Calculated properties

Compound, Symmetry, Functional, Result, lab value
Rb6CaO4, "P63mc, No. 186", r2SCAN, electron mass (in the ab plane) 0.57 m_e; electron mass (along c) 0.51 m_e, -
ZnMn4F10, "R-3m, No. 166", r²SCAN+U, electron mass (in the ab plane) 0.50 m_e; electron mass (along c) 0.80 m_e, -
CaMo2O(PO4)2, "Pnma, No. 62", r²SCAN+U, electron mass (along b) 0.80 m_e; electron mass (along c) 13 m_e, -
NiMoF6, "R-3, No. 148", r²SCAN+U, electron mass (in the ab plane) 36 m_e; electron mass (along c) 23 m_e, -
Ti3BrCl7, "P1, No. 1", r²SCAN+U+rVV10, electron mass (at 9° from b) 28 m_e, -
coesite (silica), -, r2SCAN, electron mass (at 18° from the normal to the ab plane) 0.48 m_e; electron mass (at 18° from a) 0.48 m_e; electron mass (along b) 0.49 m_e, "SiO2 (amorphous): electron mass = 0.5 m_e (film, tunnelling effective mass, thermally grown thin oxide, Fowler-Nordheim tunnelling)"
Cd3O2Cl2, "P21/c, No. 14", r2SCAN, electron mass (at 5° from a) 0.24 m_e; electron mass (along b) 0.25 m_e; electron mass (at 5° from the normal to the ab plane) 0.26 m_e, -
Mn3Nb(PO4)4, "P1, No. 1", r²SCAN+U, electron mass (at 3° from [1−10]) 7.3 m_e, -
RaGdCuS3, "Cmcm, No. 63", r2SCAN, electron mass (along a) 0.39 m_e; electron mass (along b) 0.76 m_e; electron mass (along c) 0.95 m_e, -
CsNiPdF5, "Imma, No. 74", r²SCAN+U, electron mass (along c) 1.7 m_e; electron mass (along b) 2.7 m_e, -
CsAuSeS2, "C2/c, No. 15", r²SCAN+rVV10, electron mass (at 7° from the normal to the ab plane) 0.44 m_e; electron mass (along b) 0.67 m_e; electron mass (at 7° from a) 0.81 m_e, -
Li6Gd2UN6, P-31m, r2SCAN, electron mass (in the ab plane) 3.4 m_e; electron mass (along c) 3.3 m_e, -
La2ZnPdO6, R-3, r2SCAN, electron mass (in the ab plane) 1.5 m_e; electron mass (along c) 1.1 m_e, -
Rb3AuBr6, "Immm, No. 71", r²SCAN+rVV10, electron mass (along b) 0.77 m_e; electron mass (along a) 1.6 m_e; electron mass (along c) 20 m_e, -
MnBO3, "C2/c, No. 15", r²SCAN+U, electron mass (at 12° from [101]) 0.64 m_e; electron mass (along b) 0.92 m_e; electron mass (at 11° from [10−1]) 2.4 m_e, -
sodium dihydrogen phosphide (NaPH2), "C2/c, No. 15", r2SCAN, electron mass (at 14° from the normal to the bc plane) 0.40 m_e; electron mass (along b) 0.51 m_e; electron mass (at 14° from c) 0.76 m_e, -